Calculated properties

Formula  Symmetry  System  Method  Remark  Result
K2Ag2ZrS4  C2  neutral S vacancy, 36-atom cell  revPBE0  -  calculated largest spacing between adjacent energy levels near the Fermi level 3.541 eV; calculated HOMO-LUMO gap 3.541 eV
Nb3Mo3PbGe  R3  -  hybrid DFT (HSE06)  -  volume 16.8 Å³/atom
NiAuSn4  P4/mmm  neutral C interstitial, 24-atom cell, from the pure elements  DFT-PBEsol  -  defect formation energy 3.29 eV
tetragonal TiTa<sub>2</sub>NbC<sub>4</sub>  No. 123  neutral vacant C site (next to 1 Nb, 4 Ta and 1 Ti), 32-atom supercell  rMS-RPBEl  -  DOS near E<sub>F</sub> (about ±0.4 eV) 0.327 states/eV per atom
tetragonal NbIr  No. 123  Ca on the Nb site, on 1 of 16 sublattice sites  DFT (r2SCAN)  -  DOS near E<sub>F</sub> (about ±0.4 eV) 0.803 states/eV per atom
trigonal Au<sub>6</sub>GeBi<sub>2</sub>  No. 164  -  DFT-PBEsol  -  DOS near E<sub>F</sub> (about ±0.2 eV) 0.337 states/eV per atom
Pd3Cu2In  C2/m  Cd substituting for In, 1 in 6  HSEsol  -  DOS near E<sub>F</sub> (about ±0.4 eV) 0.207 states/eV per atom
orthorhombic Mn<sub>3</sub>VCr<sub>3</sub>Ru  No. 47  -  OFR2  doubtful  magnetic moment per atom 0.51 μB/atom